First-principles data

When the reaction O-ZnMe* + H → O-Zn* + CH4 (ligand's removal by a hydrogen atom; following O-H* + ZnMe2 → O-ZnMe* + CH4; the grafted Zn is bonded to one O of the surface) on α-cristobalite SiO₂(101) with single silanols (one OH per surface Si) at 4.9 per nm² (1.63 nm² surface cell) is calculated with HSE06-D3(BJ)//r²SCAN+rVV10 (remark: not checked against measurements), the activation energy from the adsorbed state is 0.50 eV, the transition-state energy relative to the separated reactants is 0.50 eV, the energy barrier of the reverse surface reaction, from adsorbed products is 2.08 eV and the max(E_j − E_i) over all states i and later states j of the reaction path, including the desorbed state is 0.50 eV.